DFT results

At the r2SCAN level, LuBiAl₂O₆ (space group P4/mmm, #123) shows an E_form of -2.8 eV atom⁻¹. According to rVV10, SnTe₃ (space group P4/nmm, #129) (initial space group P4/nmm) has an E_form of -0.1 eV atom⁻¹. According to PET-OMat-S (machine-learned potential), spinel Zr₃N₄ has an E_form of -1.6 eV atom⁻¹. At the PBEsol level, Bi2RuScO6 (space group P4/mmm) shows an E_form of -1.5 eV atom⁻¹. At the PET-OMat-S (machine-learned potential) level, Rb₂PbI₄ (space group C2/m, #12) shows an E_form of -1.3 eV atom⁻¹. At the PET-OMat-S (machine-learned potential) level, MgWN2 (space group P63/mmc) shows an E_form of -1.0 eV atom⁻¹. At the MS0 level, V₂Rh₃ (space group I4/mmm, #139) (remark: doubtful: it includes the strain energy of another functional's geometry) shows an E_form of -0.4 eV atom⁻¹. According to PBEsol, ordered AlP₀.₅As₀.₅ (space group R3m, #160) (remark: doubtful: it relaxed to a cell whose proportions differ from the given one's by over 8%) has an E_form of -0.5 eV atom⁻¹. At the rSCAN level, Zr₃CrAl₂C₂ (space group P3m1, #156) (remark: doubtful: it includes the strain energy of another functional's geometry) shows an E_form of -0.6 eV atom⁻¹. According to LDA, LiNi₂As₂ (space group I4/mmm, #139) has an E_form of -0.3 eV atom⁻¹. According to r2SCAN, Mo6SnSi (space group P4/mmm) has an E_form of 0.1 eV atom⁻¹. According to MACE-MPA-0 (machine-learned potential), Al₂TiN₃ (space group Cmmm, #65) has an E_form of -1.3 eV atom⁻¹.